Computed values

r2SCAN+rVV10 on rev-vdW-DF2 geometries run on hydroxylated alpha-Al2O3(1-102), 4.1 terminal OH nm⁻² and 4.1 bridging OH nm⁻², ordered monolayer of the aminosilane C10H17NSi (O-H* + R-SiMe2(NMe2) → O-SiMe2R* + HNMe2, R = phenyl) (remark: not checked against measurements; a small difference, which magnifies errors) finished: grafting energy per additional molecule between grafting densities of 2.05 and 2.74 nm⁻² (negative = favourable) = -0.4 eV